According to DFT-LDA, orthorhombic SiS2 (space group Ibam) (at 8 GPa) has a harmonic mean of the directional hole effective masses of 0.803 m_e.

According to GGA-PBEsol, MgCdHF3 (space group Cmcm) (+1.5% biaxial strain in the (001) plane, other dimensions held) (remark: doubtful) has a harmonic mean of the directional hole effective masses of 2.517 m_e.

At the PBE+D3 level, ordered Cd0.25Zn0.75O (space group Cm) (biaxially strained by +2% in the (100) plane, cell otherwise fixed) shows a harmonic mean of the directional hole effective masses of 0.252 m_e.

At the r²SCAN level, Al4P2AsSb (space group Pmm2) (-3% biaxial strain in the (010) plane, other dimensions held) shows a harmonic mean of the directional hole effective masses of 0.354 m_e, a strain energy per atom of 25.23 meV atom⁻¹ and an average in-plane normal stress (+ tensile, − compressive) of -6.214 GPa.

According to rVV10, MgGe2HfO5 (space group P3m1) has a harmonic mean of the directional hole effective masses of 4.457 m_e.

At the MS2 level, ordered Ga0.125Al0.875As0.5Sb0.5 (space group Cm) ((100) biaxial strain, ε = +3%) shows a harmonic mean of the directional hole effective masses of 0.232 m_e.

At the rSCAN level, ordered CuCl0.5I0.5 (space group P3m1) shows a harmonic mean of the directional hole effective masses of 0.602 m_e.

At the rev-vdW-DF2 level, AlN (aluminium nitride) (space group P63/mmc) shows a harmonic mean of the directional hole effective masses of 1.937 m_e.

According to PBEsol+D3, AsI3 (arsenic(III) iodide) (space group R-3) (at 1 gigapascals) has a harmonic mean of the directional hole effective masses of 0.918 m_e.

At the LAK level, Pb4SnS3Se2 (space group I4mm) shows a harmonic mean of the directional hole effective masses of 0.178 m_e.

According to WC, MgZn4O5 (space group I-4m2) (+2% biaxial strain in the (110) plane) has a harmonic mean of the directional hole effective masses of 0.573 m_e.

According to GGA-PBE, Sc2In3YN6 (space group Cm) (remark: doubtful) has a harmonic mean of the directional hole effective masses of 0.793 m_e.

At the GGA-PBE level, La2Ti2O7 (lanthanum dititanate) (space group Cmc21) shows a harmonic mean of the directional hole effective masses of 4.166 m_e.

According to r²SCAN, Tl2ClI (space group P4/mmm) has a harmonic mean of the directional hole effective masses of 0.346 m_e, a Hill-averaged shear modulus GH of 6.29 GPa, a polycrystalline Young's modulus (Hill) of 16.89 GPa, a stiffness matrix element C11 of 26.84 GPa and a stiffness matrix element C12 of 20.83 GPa.

At the DFT-LDA level, Ag2SeBr6 (space group Fm-3m) shows a harmonic mean of the directional hole effective masses of 0.962 m_e.

At the rSCAN level, Ba2ZrSnO6 (space group P4/mmm) (uniaxial [100] strain of -0.5%) shows a harmonic mean of the directional hole effective masses of 1.409 m_e, a strain energy per atom of 0.364 meV atom⁻¹ and an axial stress under uniaxial loading (tensile positive) of -1.387 GPa.

According to GGA-PBEsol, Al2PAs (space group R3m) has a harmonic mean of the directional hole effective masses of 0.268 m_e, a Hill-averaged shear modulus GH of 42.16 GPa, a polycrystalline Young's modulus (Hill) of 106.7 GPa, a stiffness matrix element C11 of 139.8 GPa and a stiffness matrix element C12 of 47.83 GPa.

According to GGA-PBEsol, ordered InGa0.5Al0.5O3 (space group P-6m2) ((0001) biaxial strain, ε = -1.5%) (remark: doubtful) has a harmonic mean of the directional hole effective masses of 2.050 m_e.

At the r²SCAN level, NaGaSiO4 (space group I212121) (at 3 gigapascals) shows a harmonic mean of the directional hole effective masses of 3.360 m_e.

According to GGA-PBEsol, ordered GeS0.5Se1.5 (space group C2) has a harmonic mean of the directional hole effective masses of 0.446 m_e.

According to LDA (VWN), SnSc2Te4 (space group R-3m) (remark: doubtful: the gap is so narrow that the bands may be inverted) has a harmonic mean of the directional hole effective masses of 0.374 m_e.

At the AM05 level, rhombohedral barium titanium oxide ((0001) biaxial strain, ε = -1%) shows a harmonic mean of the directional hole effective masses of 1.165 m_e, a strain energy per atom of 2.850 meV atom⁻¹ and an average in-plane normal stress (+ tensile, − compressive) of -3.302 GPa.

According to DFT-LDA, Si2CO6 (space group C2) has a harmonic mean of the directional hole effective masses of 2.581 m_e.

According to BLYP, 15R-ZnS (space group R3m) has a harmonic mean of the directional hole effective masses of 0.388 m_e. When ZnS (phase not stated) is measured, the hole mass is 0.59 m_e.